Formula, Symmetry, Case, Theory, Remark, Result
β-BiI, -, "neutral I vacancy (site 1 of 2), 24-atom cell", rev-vdW-DF2, doubtful, net spin magnetic moment per cell 0.497 μB; highest spin moment of any atom 0.072 μB
Bi2 Cs1 F7, "Cmmm, No. 65", "(100) surface plane, 14.5 Å film", r²SCAN+SOC, -, ionization potential (IP) 6.69 eV
Ge3 Ni5, "P6₃/mcm, No. 193", "Sb substituting for Ge, 1 in 12", r2SCAN, -, density of states within about 0.4 eV of the Fermi energy 0.403 states/eV per atom
La1 P2 Pd4, "P4₂/mnm, No. 136", "C substituting for P, 1 in 8", r2SCAN, -, energy of substitution 3.87 eV